Computed values

Task: estimate the r²SCAN result for intermetallic YTiIr2 in #123.
Answer: basal-plane resistivity scaling figure of merit (ρ_0λ) 14.98 10⁻¹⁶ Ω m² and bulk resistivity × MFP, c direction 8.554 10⁻¹⁶ Ω m²

Task: estimate the GGA-PBEsol result for D022 Pd3Ta.
Answer: basal-plane resistivity scaling figure of merit (ρ_0λ) 14.02 10⁻¹⁶ Ω m² and bulk resistivity × MFP, c direction 17.07 10⁻¹⁶ Ω m²

Task: estimate the GGA-PBEsol result for intermetallic ScHfZnGa in #99.
Answer: basal-plane resistivity scaling figure of merit (ρ_0λ) 43.51 10⁻¹⁶ Ω m², bulk resistivity × MFP, c direction 39.73 10⁻¹⁶ Ω m², Poisson's ratio from the Hill-averaged bulk and shear moduli 0.320, polycrystalline longitudinal sound velocity 4.364 km/s, v_t (polycrystal) 2.244 km/s and elastic Debye temperature θ_D 287.5 K

Task: estimate the GGA-PBEsol result for TaNbCN in R3m.
Answer: basal-plane resistivity scaling figure of merit (ρ_0λ) 6.779 10⁻¹⁶ Ω m² and bulk resistivity × MFP, c direction 18.06 10⁻¹⁶ Ω m²

Task: estimate the r²SCAN result for intermetallic TaNbWMo in #99.
Answer: basal-plane resistivity scaling figure of merit (ρ_0λ) 7.080 10⁻¹⁶ Ω m² and bulk resistivity × MFP, c direction 7.511 10⁻¹⁶ Ω m²

Task: estimate the r²SCAN result for intermetallic ZrTi2Mo in #123.
Answer: basal-plane resistivity scaling figure of merit (ρ_0λ) 5.985 10⁻¹⁶ Ω m² and bulk resistivity × MFP, c direction 12.54 10⁻¹⁶ Ω m²

Task: estimate the GGA-PBEsol result for the strontium palladium antimonide SrPdSb in #194.
Answer: basal-plane resistivity scaling figure of merit (ρ_0λ) 11.92 10⁻¹⁶ Ω m², bulk resistivity × MFP, c direction 36.33 10⁻¹⁶ Ω m², Poisson's ratio from the Hill-averaged bulk and shear moduli 0.318, polycrystalline longitudinal sound velocity 3.791 km/s, v_t (polycrystal) 1.960 km/s and elastic Debye temperature θ_D 219.0 K

Q: What does optB88-vdW give for Ca2Rh in I4/mmm?
A: The basal-plane resistivity scaling figure of merit (ρ_0λ) is 16.04 10⁻¹⁶ Ω m² and the bulk resistivity × MFP, c direction is 14.12 10⁻¹⁶ Ω m².

Task: estimate the r²SCAN result for intermetallic Mg2Y in #139.
Answer: basal-plane resistivity scaling figure of merit (ρ_0λ) 12.76 10⁻¹⁶ Ω m² and bulk resistivity × MFP, c direction 13.68 10⁻¹⁶ Ω m²

Q: What does r²SCAN give for the lanthanum yttrium sulfide LaYS2 in #160?
A: The basal-plane resistivity scaling figure of merit (ρ_0λ) is 38.24 10⁻¹⁶ Ω m² and the bulk resistivity × MFP, c direction is 64.72 10⁻¹⁶ Ω m².

Q: What does GGA-PBEsol give for the tantalum niobium nitride TaNbN in #164?
A: The basal-plane resistivity scaling figure of merit (ρ_0λ) is 10.90 10⁻¹⁶ Ω m², the bulk resistivity × MFP, c direction is 10.36 10⁻¹⁶ Ω m², the Poisson's ratio from the Hill-averaged bulk and shear moduli is 0.295, the polycrystalline longitudinal sound velocity is 6.059 km/s, the v_t (polycrystal) is 3.266 km/s and the elastic Debye temperature θ_D is 457.9 K.

Q: What does GGA-PBEsol give for the titanium zinc carbide Ti2Zn2C in #166?
A: The basal-plane resistivity scaling figure of merit (ρ_0λ) is 16.42 10⁻¹⁶ Ω m², the bulk resistivity × MFP, c direction is 27.71 10⁻¹⁶ Ω m², the Poisson's ratio from the Hill-averaged bulk and shear moduli is 0.329, the polycrystalline longitudinal sound velocity is 5.536 km/s, the v_t (polycrystal) is 2.796 km/s and the elastic Debye temperature θ_D is 390.3 K.